Simulation summary

[HSEsol] trigonal RuNi2Al3 in P-3m1: cell volume per atom = 12.0 Å3/atom
[r2SCAN+D3(BJ)] N in C2/m, at 2 GPa: cell volume per atom = 15.7 Å3/atom
[r2SCAN+D3(BJ)] Ag2CeN2 in P-3m1, +2.4% biaxial strain in the (0001) plane: cell volume per atom = 15.1 Å3/atom
[HISS] orthorhombic Y3Ni4Ge4 in Immm: cell volume per atom = 16.5 Å3/atom
[LDA] cubic CrFe2Al in F-43m (remark: doubtful): cell volume per atom = 11.1 Å3/atom
[PET-OMat-S (machine-learned potential)] rhombohedral CuGa4MnSe8 in R3m: cell volume per atom = 22.1 Å3/atom
[r2SCAN+D3(BJ)-ATM] hexagonal YRu in P6_3/mmc: cell volume per atom = 22.8 Å3/atom
[r²SCAN] Y2C3 in I-43d, at 4 GPa: cell volume per atom = 13.6 Å3/atom